Ge dangling bond with three Ge back-bonds in the near-interface region of Ge(001) covered by HfO$_2$, 0.7 Å into the Ge from interface 2, the lower (001) face of Ge against HfO2, total charge 0, reaction: Ge-H → bare Ge + H on a nearby anion by RPBE (remark: one path at one site in one model; not checked against measurements) => E$_a$,fwd 0.36 eV, reverse energy barrier 1.09 eV, energy change of the reaction (products minus reactants) -0.73 eV
regular In-O bond near the interface of Al$_2$O$_3$ on cation-terminated In$_{0.5}$Ga$_{0.5}$As(001), 0.5 Å into the amorphous Al2O3 from interface 1, the upper cation-terminated (001) face of In0.5Ga0.5As against Al2O3, total charge 0, reaction: among the atoms of In-O + HF, a step that breaks In-O and F-H and forms O-H by r2SCAN+rVV10 (remark: one path at one site in one model; a more direct path may be much lower; not checked against measurements) => E$_a$,fwd 0.04 eV, reverse energy barrier 1.11 eV
an N vacancy near the interface of pseudomorphic Al0.25Ga0.75N on GaN(0001), 1.0 Å into the Al0.25Ga0.75N from interface 1, the Ga face, (0001), of GaN against Al0.25Ga0.75N, total charge +1, reaction: the N vacancy + H2 → 2 H on its cations by HISS (remark: one path at one site in one model; not checked against measurements) => E$_a$,fwd 0.18 eV, reverse energy barrier 2.18 eV, energy change of the reaction (products minus reactants) -2.00 eV
O vacancy near the interface of SiO$_2$ on the polar faces of GaN, 1.1 Å into the amorphous SiO2 from interface 2, the N face, (000-1), of GaN against SiO2, total charge 0, reaction: Si-Si + HF → Si-F + H-Si by r2SCAN+rVV10 (remark: one path at one site in one model; more than one step, with one saddle converged; not checked against measurements) => E$_a$,fwd 1.85 eV, reverse energy barrier 1.87 eV
a Si dangling bond (backed by three Si) near the interface of Al2O3 on Si(001), 0.5 Å into the Si from interface 2, the lower (001) face of Si against Al2O3, total charge 0, reaction: Si-F + H2O → Si-OH + HF by RPBE (remark: one path at one site in one model; not checked against measurements) => E$_a$,fwd 1.11 eV, reverse energy barrier 0.84 eV, energy change of the reaction (products minus reactants) 0.27 eV
threefold-coordinated Si atom with one dangling bond and three Si neighbours, near the interface between SiO$_2$ and Si(001) (model no. 3), 0.8 Å into the Si from interface 2, total charge 0, reaction: Si• + H2O → Si-OH + H by r2SCAN+rVV10 (remark: one path at one site in one model; the bonds that change differ from those named; the released atom ends up bonded, not free; an end point may not be fully relaxed; the reactants have a lower arrangement; not checked against measurements) => E$_a$,fwd 0.87 eV